1. monoclinic CuCdAlTe3 [Cm], neutral copper-site vacancy: r²SCAN+rVV10 net magnetic moment of the vacancy supercell relative to the pristine supercell 0.00 μ_B
2. rhombohedral PbGe2I6 [R-3m]: r²SCAN+rVV10 E_f -0.44 eV/atom
3. monoclinic Sr2LaSbO6 [P2_1/c]: r2SCAN elongation of the Wulff polyhedron 1.011, particle flatness (Wulff model) 1.03, relative area of the most exposed facet family in the Wulff construction 26 %, area-weighted mean surface energy from the Wulff construction 1.06 J/m^2, E_form (5 nm NP) -2.724 eV/atom, sphericity of the equilibrium crystal shape 0.94
4. Ag16Be8Si8Te31Se [P1]: HSEsol calculated band gap in the presence of spin-orbit coupling 1.52 eV, density 5.84 g/cm³, E_hull (compound itself excluded from the hull) 5 meV/atom
5. hexagonal Nb5Si3B(21-30) surface [P6_3/mcm]: r2SCAN surface energy σ 2.50 J/m^2
6. monoclinic barium selenite [P2_1/m]: HSE06 E_f -1.94 eV/atom; vs observed: formation enthalpy = -1040.6 kJ/mol (single crystal, 298 K)
7. tetragonal Sc3Rh5B2 [P4/mbm]: r²SCAN+rVV10 B0 195 GPa
8. triclinic Hg3Cd8SnS12 [P1]: G0W0 with spin-orbit coupling calculated electronic band gap 1.33 eV
9. MgCd3Te4 [Amm2]: r²SCAN+rVV10 density 5.28 g/cm³, E_hull (compound itself excluded from the hull) 2 meV/atom, cohesive energy per atom 2.62 eV/atom
10. rhombohedral Li3Sc5Te8 [R-3m]: r²SCAN+rVV10 E_f -1.38 eV/atom
11. tetragonal Ti2NiB2 [P4/mbm]: r2SCAN E_f -0.77 eV/atom
12. trigonal K2NaCl3 [P-3m1]: r2SCAN E_f -2.17 eV/atom
13. Ag4ZrSe4 [I-42m]: r²SCAN+rVV10 B0 49 GPa
14. cubic Y4CoGa12 [Im-3m], interstitial sulfur: r2SCAN (remark: with the framework broken) binding energy for single-S insertion -0.57 eV
15. orthorhombic Ti4TcMn [Pmmn]: r2SCAN largest local moment 3.38 μ_B, μ0M 0.00 T, absolute value of the spin polarization at EF 0.00 %, E(lowest non-FM order) − E(FM) -4 meV per magnetic atom
16. orthorhombic Sc5Si6(151) surface [Cmmm]: r2SCAN electron work function 4.06 eV
17. orthorhombic ScRhGe(101) surface [Pnma]: r2SCAN surface energy σ 1.48 J/m^2
18. tetragonal Fe2GeSi [P4/mmm]: r2SCAN E_f 0.05 eV/atom
19. monoclinic ZnBe2Te3 [Cc]: r2SCAN atomic volume 24.5 Å³/atom
20. rhombohedral AuSiP [R3m]: HSE06 calculated electronic band gap 1.38 eV
21. tetragonal Ta5Ga2Si [I4/mcm]: r2SCAN G 128 GPa, E-modulus 318 GPa
22. monoclinic iron dititanate [C2/c]: r²SCAN+U B0 181 GPa
23. orthorhombic InAl4Sb5 [Imm2]: HSEsol E_f -0.25 eV/atom
24. tetragonal La5CuAg4(105) surface [P4/mmm]: r2SCAN surface energy σ 0.85 J/m^2